{"formula": "Si3N4(0001) (β phase, NH2: 6.0 nm⁻², NH: 6.0 nm⁻²)", "case": "Si atom (in Cl2Si; bonded to 2 Cl, and to N and Si of the surface) of reacted SiCl2 (turned into Cl2H2NSi (with NH2 from the slab, on Si)), areal coverage of 0.67 per square nanometer", "xc": "r2SCAN on r2SCAN+rVV10 geometries", "remark": "other products may be lower", "Bader charge of Si (ground state) [e]": 1.80, "Bader charge of Si (with the core hole, counting its charge) [e]": 1.47, "adsorbate's gain of Bader electrons with the core hole (which overstates the charge transfer)": 0.69}
{"formula": "polar orthorhombic (Pca21) ZrO2 with Sc on 12.5% of the cation sites and Ta on 12.5% of the cation sites", "case": "stress-free, one quasi-random Zr24Sc4Ta4O64 cell, uniform polarization reversal through the tetragonal structure", "xc": "r2SCAN+rVV10", "mean travel of the anions relative to the cations [Å]": 0.569, "effective charge of an anion over its travel [e]": -1.98}
{"formula": "amorphous HfO2 with 6.7 OH per nm²", "case": "reaction [C6H6N]* + Hf(MeCp)2Me2 → Me* + [C6H6N]Hf(MeCp)2Me (Hf(MeCp)2Me2 = dimethylbis(methylcyclopentadienyl)hafnium) at a full inhibitor layer of aniline (bound by aniline + OH* → C6H6N* + H2O; 4.2 per nm²), 1.19 nm² cell, gas at 10 Pa", "xc": "transition-state theory on optB88-vdW//r2SCAN+rVV10", "remark": "not checked against measurements; one patch of a glass that a learned potential made; with estimated vibrations", "Arrhenius activation energy of desorption of the gaseous product (250 °C) [eV]": 1.43, "log10 of the rate constant of desorption of the gaseous product in s⁻¹ (250 °C)": 6.1}
{"formula": "gaseous GaMe2I", "case": "name: iododimethylgallium", "xc": "PBE0-D3(BJ)//ωB97X-D3(BJ)", "remark": "not checked against measurements", "adiabatic ionization energy [eV]": 8.70, "adiabatic electron affinity [eV]": 0.66}
{"formula": "interstitial H in amorphous In-Zn oxide (In:Zn = 1:2)", "case": "mean over 6 sites with 2 Zn around the site", "xc": "HSE06", "remark": "a learned potential made the glass; probably too shallow; leaves out levels buried in the valence band; some of its traps are shallow in r2SCAN, and may ionise in a larger cell", "filled Kohn-Sham level of H relative to the conduction band minimum (charge -1) [eV]": -1.74}
{"formula": "Te on S's site in free-standing monolayer 1T-HfS2", "xc": "dielectric-dependent range-separated hybrid r2SCAN", "remark": "a charge is only barely stable", "most stable charge with Fermi level in mid gap [e]": 0.00, "highest stable charge [e]": 2, "lowest stable charge [e]": 0.00}
{"formula": "gaseous CH3CH2I", "case": "10 Pa in N2 carrier gas at 100 Pa", "xc": "unimolecular rate theory on PBE0-D3(BJ)", "remark": "the same calculation in ωB97M-V missed its lab check on main-group rates", "log10 of an upper bound on the total one-step unimolecular decomposition rate in s⁻¹ (100 °C)": -15.7, "log10 of an upper bound on the total one-step unimolecular decomposition rate in s⁻¹ (200 °C)": -9.4, "log10 of an upper bound on the total one-step unimolecular decomposition rate in s⁻¹ (300 °C)": -5.3, "log10 of an upper bound on the total one-step unimolecular decomposition rate in s⁻¹ (400 °C)": -2.5, "temperature at which an upper bound on the total one-step unimolecular decomposition rate reaches 0.01 s⁻¹ [°C]": 420}
{"formula": "interstitial O at the coincidence interface of tetragonal WSi2(110) with N-terminated TiN(111)", "case": "most stable interstitial site, 0.71 nm² per solute atom, 4:9 coincidence of surface unit cells, 0.2° in-plane rotation, strain in TiN of 1.2% and 0.4%", "xc": "r2SCAN", "remark": "not checked against measurements; an idealized interface, with no sites tried inside the TiN", "segregation energy from an interstitial site in bulk WSi2 (negative if bound) [eV]": -4.23}